First-principles data

Task: estimate the r²SCAN result for MnAu3Cu (C2/c).
Answer: heat of formation -0.2 eV atom⁻¹